Computed values

1. LaHgAsO in P4/nmm: PBEsol (remark: without LO-TO splitting) highest phonon wavenumber at q = 0 (without LO–TO splitting) 373 1/cm
2. Ag2HgGeS4 in I-42m, (001) plane strained biaxially by -3%, remaining dimensions unchanged: r2SCAN (remark: without LO-TO splitting) highest phonon wavenumber at q = 0 (without LO–TO splitting) 405 1/cm
3. PdRuGe in P63/mmc: PET-OMat-S (machine-learned potential) (remark: without LO-TO splitting) highest phonon wavenumber at q = 0 (without LO–TO splitting) 243 1/cm
4. AgIn5 in P4/mmm: PBEsol (remark: without LO-TO splitting) highest phonon wavenumber at q = 0 (without LO–TO splitting) 115 1/cm